DFT results

r2SCAN gives the BaAgSn3(112) surface (No. 107) (Ag termination above BaSn2 and, on the other side, Sn termination above BaSn2) a γ_avg of 0.49 J m⁻² and a mean surface stress (f_xx + f_yy)/2 (tension positive) of 0.9 N/m.
r2SCAN gives the chalcopyrite CuInSe2(101) surface (Cu termination above Se and, on the other side, Se termination above In) a γ_avg of 0.44 J m⁻² and a mean surface stress (f_xx + f_yy)/2 (tension positive) of 0.1 N/m.